Relaxed structures from a DFT study of N on O's site near the interface of amorphous HfO2 on amorphous InGa3Zn2O8

They can include metastable forms and reference structures, such as a clean host or a free molecule. Learned potentials proposed many of the starting structures, and made any amorphous part.

A periodic cell (Ga60Hf80In20NO319Zn40, charge +2, net moment 1 μB), relaxed in HSE06:
520
Lattice="11 11 0 -11 11 0 0 0 25.96" pbc="T T T"
O 6.32 8.356 0.012
Ga 0.877 4.87 0.13
Ga 0.846 15.913 0.167
O 0.643 1.367 0.384
Ga -9.206 9.385 0.539
O 0.608 12.413 0.48
Ga 1.822 9.384 0.58
O 4.38 10.919 0.649
O -6.665 11.017 0.647
O 4.554 5.753 0.712
O 4.496 16.776 0.736
O 0.554 19.053 0.815
O -0.683 5.878 0.89
O 0.451 8.162 0.863
O 3.445 8.446 0.887
O -7.572 8.484 0.9
Zn 4.821 12.828 0.951
Zn -6.216 12.923 0.985
O -0.747 16.871 0.969
In -1.226 2.436 1.068
In -1.289 13.41 1.08
O -3.247 9.951 1.293
O 7.693 9.973 1.314
O 1.855 5.527 1.61
O 1.822 16.585 1.639
O -3.817 5.854 1.694
Zn -3.898 7.99 1.738
Zn -3.699 11.825 1.728
Zn 7.303 11.849 1.733
O -3.768 16.845 1.722
Zn 7.095 7.935 1.801
In -1.183 9.778 1.836
In 9.745 9.841 1.883
O -10.028 10.383 1.916
O 1.073 10.385 1.976
Zn 5.715 15.56 1.977
Ga -6.466 9.796 2.059
Ga 4.529 9.754 2.117
Ga -9.596 12.321 2.136
O 3.195 12.936 2.1
O 6.258 13.609 2.078
Zn -5.273 15.587 2.087
Ga 0.545 6.78 2.229
Ga 1.417 12.284 2.207
O -7.838 13.042 2.175
O -4.775 13.627 2.163
Zn 2.676 14.823 2.25
Ga 0.482 17.806 2.292
O 0.607 3.047 2.388
In 3.493 6.758 2.416
O -1.984 7.745 2.35
In 3.463 17.8 2.41
O -1.944 18.817 2.375
O -2.03 3.779 2.461
Ga -2.077 5.662 2.505
O -1.62 11.834 2.487
O 9.307 11.903 2.508
O -2.084 14.662 2.549
O 0.824 14.104 2.566
Ga -2.062 16.535 2.562
Zn 2.618 3.865 2.68
O -5.719 8.118 2.765
O 5.226 8.054 2.874
O -5.194 11.056 3.012
O 5.779 11.052 3.026
O 1.764 7.838 3.12
O 4.15 15.713 3.221
O 1.687 18.871 3.208
O 4.238 4.925 3.37
O -7.673 10.191 3.391
O -0.361 5.811 3.516
O 3.357 10.137 3.487
Zn 7.608 13.974 3.482
O -0.359 16.739 3.567
Ga 1.527 9.627 3.748
Ga -9.518 9.722 3.67
Zn -6.935 12.02 3.678
Zn 4.021 11.99 3.69
Zn -3.453 13.875 3.653
Ga 0.161 4.076 3.886
O -0.676 9.593 3.971
Ga 0.352 15.104 4.049
O -0.738 20.654 4.035
O 1.186 11.719 4.129
O -9.85 11.767 4.053
O -2.731 5.978 4.311
O -2.79 17.016 4.303
O 1.905 4.278 4.546
In -1.9 7.9 4.506
Ga 6.704 10.611 4.526
Ga -4.219 10.652 4.5
In -0.906 11.747 4.522
In 10.065 11.808 4.543
In -2.011 18.955 4.518
Ga -5.437 7.861 4.594
O -3.825 8.889 4.636
O 3.677 17.836 4.615
Ga 5.389 7.827 4.748
O 7.037 8.842 4.726
O 3.486 6.901 4.927
O -0.774 2.975 5.032
O -2.957 11.968 4.991
O 6.719 14.487 5.02
Ga 3.707 15.947 5.018
O 8.048 11.781 5.087
O -0.631 13.906 5.064
O 1.87 15.579 5.1
Ga 3.456 5.051 5.165
O 3.64 12.996 5.225
O -4.344 14.567 5.17
O -7.276 12.866 5.313
O -9.323 9.394 5.509
Ga -3.72 5.112 5.562
O -4.982 6.434 5.609
O 1.594 9.27 5.603
Ga -3.737 16.21 5.617
Ga 2.825 19.025 5.733
O 5.919 6.422 5.779
O -5.073 11.177 6.043
O 5.793 11.214 6.028
In -9.078 12.156 6.017
Zn 5.24 13.653 6.034
O -6.4 8.667 6.149
In 1.906 12.247 6.064
Ga 2.735 8.005 6.179
Zn -5.931 13.894 6.181
O 4.53 8.681 6.39
O -1.233 18.798 6.44
O -1.275 7.861 6.492
Zn 0.027 20.266 6.542
O -0.181 0.299 6.574
O -0.285 11.271 6.591
O 4.488 15.405 6.6
Zn 0.002 9.294 6.707
Ga -0.516 3.347 6.813
O 4.057 4.505 6.841
Ga -3.537 12.096 6.827
Ga 7.438 11.937 6.86
Ga -0.588 14.227 6.864
Zn 1.546 16.255 6.905
Ga -6.288 10.296 7.048
Ga 4.68 10.343 7.193
O -0.316 15.99 7.24
O 2.093 18.191 7.178
O 1.129 2.638 7.253
O -3.062 5.127 7.305
O -0.473 5.097 7.32
Zn -5.236 7.231 7.29
O -2.933 16.195 7.318
O -7.979 10.911 7.408
O 2.977 11.019 7.421
Zn 5.614 7.25 7.461
O 1.01 13.501 7.456
Ga -1.876 6.55 7.646
O 6.394 13.248 7.601
O -4.721 13.287 7.623
O -1.974 13.261 7.644
Ga -1.5 17.387 7.575
O -1.812 2.27 7.656
O 1.956 7.439 7.741
O -2.772 10.749 7.922
O 8.291 10.663 7.921
Ga 9.917 11.558 8.234
Zn 0.902 5.866 8.289
O -3.583 7.583 8.279
Ga -1.092 11.536 8.3
O 7.194 7.67 8.446
Ga 4.426 15.399 8.506
O 2.595 15.916 8.542
O 0.337 20.619 8.51
O -5.37 10.063 8.613
In -3.235 3.497 8.725
O -6.308 6.55 8.708
O 5.716 10.413 8.694
In -3.357 14.627 8.697
Ga 4.17 4.694 8.777
O 0.311 9.902 8.766
Ga -8.904 10.187 8.844
Ga 2.886 17.854 8.799
O 4.441 6.654 8.908
Ga -3.602 9.338 8.896
Zn 1.736 2.543 9.001
Ga 2.133 10.491 8.973
Ga 7.364 9.391 9.08
Zn 1.821 14.088 9.09
Zn -5.643 12.64 9.245
O 3.903 13.705 9.21
O -7.264 13.89 9.215
O -0.849 6.857 9.271
Zn 5.532 12.432 9.277
O -0.908 17.881 9.31
Ga 2.787 7.43 9.473
O 3.37 9.243 9.532
O 2.313 5.438 9.606
O -7.8 8.879 9.552
O 6.055 15.511 9.552
O -5.005 15.671 9.562
O -9.104 11.664 9.892
Ga -0.46 19.626 9.876
Ga -0.348 8.654 10.057
O 9.945 11.826 10.086
O 1.888 11.92 10.081
O -1.155 12.016 10.133
O 7.25 12.914 10.143
O -3.91 13.079 10.134
In -4.698 6.535 10.151
In 6.283 6.721 10.224
O -2.146 9.289 10.18
O 8.884 9.296 10.316
O 1.962 17.708 10.344
Ga -6.284 9.745 10.428
O -2.189 4.095 10.535
O -2.156 15.196 10.534
O 1.29 7.831 10.638
O -4.703 8.744 10.607
O 1.073 3.028 10.746
Ga -1.501 5.806 10.742
O 6.363 8.896 10.713
Ga 4.769 9.88 10.705
O -6.297 11.554 10.695
O 0.805 14.65 10.695
Ga -1.527 16.916 10.802
O 4.884 11.678 10.964
Ga -2.789 11.937 11.034
Ga 8.359 11.799 11.107
O -2.918 6.81 11.21
Zn -10.485 11.166 11.156
Zn 0.46 11.349 11.183
In -7.81 12.89 11.216
In 3.373 13.039 11.232
O 0.798 20.145 11.163
Ga 1.76 4.724 11.307
Ga 1.618 16.191 11.399
O -2.965 17.814 11.412
Zn -3.823 14.537 11.54
Ga 2.36 19.137 11.461
Zn 7.159 14.372 11.633
O -0.04 5.234 11.686
Ga -3.138 8.766 11.716
O 3.167 15.134 11.714
O 3.37 3.905 11.792
O -5.938 6.553 11.843
O 4.91 6.582 11.788
O -0.042 9.54 11.886
In -0.753 14.033 11.963
O -0.129 16.869 12.016
In -0.738 2.996 12.091
Ga 8.091 8.69 12.052
O -7.167 9.086 12.116
O -3.377 10.696 12.247
O 4.059 9.206 12.261
O 7.862 10.604 12.427
Ga 4.58 4.998 12.519
Ga 1.045 7.987 12.535
O -2.692 13.132 12.523
Ga 4.518 15.992 12.537
O 8.317 13.043 12.566
O -0.105 0.976 12.784
O 2.158 17.707 12.816
O 2.013 6.265 12.878
O -8.238 11.832 12.927
O 2.881 12.049 12.947
O 0.056 12.209 12.86
O -4.911 15.049 12.939
O 5.908 14.891 12.963
Zn 5.333 8.027 13.065
O -1.139 19.462 13.08
Zn -5.384 7.841 13.157
O 1.037 3.474 13.394
O -0.525 7.301 13.364
O -3.527 8.232 13.406
Zn -0.839 10.423 13.433
O 7.13 8.215 13.573
Zn 3.369 10.21 13.605
Zn 10.128 10.273 13.616
Zn -7.712 10.086 13.664
Hf 0.122 18.011 13.717
O -1.459 4.212 13.774
Hf 0.168 5.416 13.853
O 1.028 14.449 14.006
N -0.281 14.644 13.976
O 1.929 8.574 14.141
Hf -3.674 11.888 14.084
Hf 1.457 1.703 14.182
Hf 7.355 11.813 14.178
O 4.219 5.227 14.378
Hf 1.583 12.444 14.382
O 4.118 16.288 14.387
O 1.602 19.525 14.381
Zn -2.14 7.437 14.538
Zn -3.057 17.869 14.554
Hf 3.017 6.866 14.735
O -1.338 16.998 14.678
O -6.254 8.105 14.848
O -2.236 10.744 14.78
O -5.355 13.01 14.776
Hf 3.029 18 14.752
O 5.705 12.984 14.897
O 4.71 7.941 14.97
O 0.313 10.726 15.029
O 8.717 10.666 15.019
Hf -5.333 15.001 15.02
O -10.598 10.859 15.091
Hf 5.467 14.949 15.117
O -5.002 10.624 15.197
O 5.904 10.575 15.172
O 1.289 17.009 15.208
O -2.521 13.285 15.266
O -3.697 16.07 15.314
O 1.547 5.568 15.383
O 2.892 10.831 15.377
O 8.432 13.168 15.368
O -7.92 10.549 15.507
O -8.064 13.339 15.509
O -3.893 5.005 15.567
O -1.021 5.932 15.597
O 3.092 13.469 15.58
Hf -1.749 15.217 15.615
O 0.328 2.197 15.809
Hf -2.048 4.133 15.77
O 0.504 12.916 16.095
O -3.111 7.905 16.162
Hf 1.377 9.417 16.189
Hf 4.543 11.839 16.216
Hf -6.491 11.88 16.16
Hf -1.196 11.893 16.158
Hf 9.849 11.892 16.193
Hf 6.03 8.847 16.343
Hf 1.307 20.493 16.267
Hf -4.897 8.902 16.372
O -3.291 18.595 16.395
O 2.504 7.656 16.615
O -0.205 18.956 16.649
O -0.166 8.105 16.744
O 2.593 18.641 16.695
O -0.007 15.279 16.874
O -5.516 15.083 17.009
Hf 1.755 2.988 17.14
O -0.161 4.102 17.076
Hf 0.55 6.165 17.072
O 5.256 15.015 17.116
Hf 1.848 13.984 17.191
Hf 0.87 17.271 17.166
O -5.599 7.266 17.507
O 4.689 9.841 17.527
O 10.24 10.332 17.498
O -2.458 15.516 17.494
O 5.348 7.286 17.601
O -1.006 10.442 17.554
O -5.064 12.277 17.582
O -2.673 4.295 17.712
O -6.186 9.853 17.721
O 5.912 12.239 17.662
Hf -4.26 5.636 17.812
Hf -1.987 8.519 17.793
Hf -4.156 16.78 17.75
Hf -1.973 19.487 17.768
O -3.631 9.725 17.885
O 7.393 9.739 17.858
O 2.038 10.127 17.882
O -7.517 12.93 17.899
O -1.559 12.942 17.895
O -1.578 1.775 17.968
O 2.082 4.851 17.993
O -8.858 10.027 17.974
O 3.425 12.84 17.969
O 2.199 15.856 18.039
Hf 3.563 8.139 18.401
Hf -7.356 8.183 18.438
O 1.024 1.719 18.526
O -2.866 6.856 18.7
O 0.96 12.908 18.713
Hf -5.705 13.933 18.748
Hf 5.216 13.856 18.845
Hf -0.941 14.754 18.812
O -2.81 17.918 18.808
Hf -1.024 3.635 18.908
O -0.323 5.772 18.919
O -0.243 16.813 18.884
O 1.58 7.565 19.029
O 1.633 18.535 19.009
Hf -4.577 11.054 19.216
Hf 6.466 11.047 19.275
Hf 10.115 11.376 19.286
Hf -8.302 11.521 19.319
Hf -0.917 11.555 19.268
O -4.961 15.902 19.35
Hf 2.635 11.495 19.379
O 6.036 15.779 19.461
O -0.882 19.507 19.527
O 3.751 6.493 19.647
O -0.963 8.407 19.575
O 3.818 17.52 19.696
O 6.896 13.118 19.826
O -4.08 13.181 19.767
Hf 1.729 5.652 19.908
O 3.359 9.49 20.021
O -6.343 11.965 19.969
O 4.621 11.966 20.022
Hf 1.78 16.669 19.981
O -7.685 9.463 20.102
O 8.37 10.815 20.126
O -2.632 10.87 20.099
O -2.199 15.563 20.119
O -10.179 10.826 20.245
O 0.737 10.784 20.182
O 0.693 3.895 20.274
O -2.189 4.511 20.285
O -6.771 14.474 20.396
O 0.67 15.001 20.363
Hf -1.541 17.503 20.447
O -1.098 2.045 20.457
Hf -1.601 6.492 20.457
Hf 0.832 8.768 20.537
O -1.197 13.184 20.506
O 4.138 14.474 20.464
Hf 0.941 19.807 20.539
O -4.854 9.783 20.879
O 6.159 9.791 20.933
Hf 4.738 5.366 21.104
O -8.585 12.646 21.098
O 2.32 12.626 21.171
Hf 4.719 16.37 21.191
O 0.354 6.783 21.293
O -2.971 7.704 21.338
Hf -3.315 14.276 21.286
Hf 7.537 14.304 21.325
O 0.407 17.834 21.282
O -2.893 18.707 21.367
Hf 0.595 2.286 21.494
Hf 0.532 13.385 21.556
O 2.636 5.589 21.72
Hf 4.373 9.071 21.839
Hf 8.102 9.64 21.834
Hf -2.922 9.658 21.782
O 2.649 16.63 21.782
Hf -6.604 9.087 21.865
O -0.756 9.465 21.938
O -4.356 15.921 21.915
O -0.721 20.506 21.933
O -4.405 4.949 22.009
O -5.724 7.213 22.034
O 5.304 7.208 21.979
Hf -6.742 13.046 21.97
Hf 4.172 13.036 22.03
O 2.289 8.446 22.059
O 2.282 19.477 22.137
O -1.877 16.633 22.397
O -1.918 5.726 22.504
O -6.727 11.001 22.518
O 4.203 10.98 22.526
O -4.726 13.169 22.476
O 6.186 13.182 22.533
O -2.326 2.804 22.915
O -6.734 14.992 22.861
O 4.207 14.999 22.917
Hf -3.772 17.662 22.917
Hf -3.789 6.726 22.971
Hf 1.658 6.787 23.05
O -2.282 13.84 22.979
O 0.483 3.461 23.095
Hf 1.636 17.821 23.097
O 0.442 0.943 23.219
O 0.499 14.508 23.188
O 0.405 11.977 23.272
O -3.873 8.779 23.441
O 7.197 8.706 23.5
O -2.341 10.784 23.458
O 8.674 10.757 23.506
Hf -0.353 10.181 23.732
Hf -0.339 21.18 23.748
Hf -1.308 4.345 23.813
Hf -1.366 15.426 23.916
O 0.403 8.258 23.973
O 4.27 8.935 24
O -6.761 8.955 24.012
O -7.816 12.74 23.998
O 0.324 19.241 23.985
O 3.166 12.739 24.054
O 0.305 5.812 24.449
O 5.809 5.974 24.44
O 3.123 6.37 24.385
Hf -3.886 13.215 24.4
Hf 7.106 13.237 24.42
O 3.09 17.378 24.422
O -5.22 5.99 24.488
Hf -7.051 10.901 24.549
O 0.307 16.832 24.517
Hf 1.289 2.183 24.65
Hf 3.933 10.869 24.561
Hf 4.155 4.492 24.74
O -4.909 11.339 24.674
O 6.091 11.339 24.678
Hf 1.266 13.188 24.715
O -2.469 17.51 24.667
O -2.566 6.771 24.754
Hf 4.139 15.512 24.79
O -2.952 3.995 24.996
O -9.069 10.353 24.968
O 1.941 10.377 25.016
Hf -3.491 9.97 25.124
O -2.976 14.933 25.09
Hf 7.488 9.958 25.153
Hf -6.379 7.498 25.349
Hf 4.646 7.468 25.343
O 2.335 3.844 25.421
Hf -0.783 7.387 25.357
O -5.576 14.019 25.386
O 5.429 14.044 25.411
Hf -0.82 18.395 25.415
O -0.312 3.509 25.494
O -1.387 9.449 25.454
O -1.41 20.42 25.521
O -0.327 14.53 25.568
O 2.343 14.834 25.572
Zn -3.737 5.545 25.783
Zn -3.792 16.512 25.808
O -4.74 8.446 25.943
O -2.794 12.293 25.896
O 8.227 12.334 25.888
